{"compound": "W₂Cr₂PN₃", "space_group": "P3m1", "method": "DFT-r2SCAN", "N(E) within ~0.4 eV of EF [states/eV per atom]": 0.631}
{"compound": "CoWP (001) surface", "space_group": "Pnma", "system": "13.4 Å thick layer", "method": "DFT-r2SCAN", "work function φ [eV]": 4.33}